Simulation summary

* rhombohedral FeSc2CaS6 [R-3]: PBEsol E_form -1.36 eV per atom
* triclinic C12H4I4O2S4 [P-1]: optPBE-vdW computed band gap E_g 0.00 eV
* Y3In5 [Cmmm]: PBEsol (remark: without LO-TO splitting) highest optical phonon frequency at Γ 181 1/cm
* cubic Cu3V [Pm-3m]: PBEsol E_form 0.25 eV per atom
* NpTe [Fm-3m]: LDA magnetic moment per atom 2.12 μB/atom
* tetragonal GaAlNi3Ta [P4mm]: MS-PBEl density of states N(E) averaged over approximately E_F ± 0.2 eV 0.688 states/eV per atom
* AsOF [P21], -1% biaxial strain in the (010) plane: HSE06+D3(BJ) computed minimum direct band gap 5.620 eV
* trigonal W3NbS7Se [P3m1], at 4 GPa: LDA+SOC density of states N(E) averaged over approximately E_F ± 0.4 eV 0.223 states/eV per atom